Task: estimate the GFN1-xTB (tight binding) result for monoclinic In3Al2GaP6 [Cm].
Answer: average volume per atom 23.8 Å^3/atom

Q: What does r2SCAN+rVV10 give for Ni incorporated on the Pd sublattice in trigonal Zr3PtPd2Al3 [P31m] (1/6 substitution)?
A: The N(E) within ~0.4 eV of E_F is 0.605 states/eV per atom.

Q: What does DFT (LDA) give for CuAgSb2S4 [Pmn21] (remark: doubtful: it includes the strain energy of another functional's geometry)?
A: The E_mix (ref. CuSbS2 and AgSbS2, both Pnma) is 7.886 meV/atom.

Task: estimate the hybrid DFT (HSE06) result for Li substituting for Cu in Pt2CuAl [Pmmm] (1 in 8).
Answer: ΔE_sub -0.84 eV

Q: What does DFT-PBEsol give for monoclinic YScGa6Al4N12 [C2] (remark: doubtful: it relaxed to a cell whose proportions differ from the given one's by over 8%)?
A: The hole effective mass (harmonic mean over directions) is 1.930 m_0, the median of the optical transition energies is 6.679 eV and the E_mix (ref. YGa3Al2N6 and ScGa3Al2N6, both C222) is 2.099 meV/atom.

Task: estimate the DFT (r2SCAN) result for the (100) surface of V5Ru2Fe [I4/mmm] (10.3 Å film).
Answer: vacuum work function 4.77 eV

Q: What does hybrid DFT (HSE06) give for a slab cut parallel to the (110) plane of copper gallium ditelluride (thickness ≈ 8 Å)?
A: The calculated band-gap energy is 1.60 eV.

Q: What does r2SCAN+SOC give for the (10-11) surface of Ti2Pt3Zn2 [R-3m] (11.2 Å film)?
A: The calculated band-gap energy is 0.00 eV.

Q: What does DFT-PBEsol give for a slab cut parallel to the (010) plane of Sc3Sb2Te (thickness ≈ 12 Å, indexed as {110} in the underlying cubic cell)?
A: The calculated band-gap energy is 0.00 eV.

Q: What does DFT-PBEsol give for rhombohedral HfZn3Ga3 [R-3m]?
A: The E_form is -0.19 eV atom⁻¹.

Q: What does DFT (r2SCAN) give for Ti5Ge3O [P63/mcm]?
A: The lattice parameter along the a axis is 7.498 Å and the lattice constant c is 5.212 Å.

Task: estimate the HSEsol result for a neutral native O interstitial in monoclinic Mn3TeO8 [P2] (periodic cell with 24 atoms).
Answer: net magnetic moment of the simulation cell (spin only) 22 μ_B and highest spin moment of any atom 3.501 μ_B